DFT results

| crystal | symmetry | case | functional | result |
|---|---|---|---|---|
| Co3Ru4Mo | Cmm2, #35 | under 1.5 GPa pressure | DFT-PBEsol | density of electronic states g(E) within roughly 0.2 eV on either side of the Fermi level 1.142 states/eV per atom; spin polarization near EF 4.15 %; largest single-site spin moment (m_max) 0.557 μ_B |
| AlGa4P2As3 | Imm2, #44 | - | PET-MAD-S 1.6 (machine-learned potential) | V/N 21.8 Å³/atom |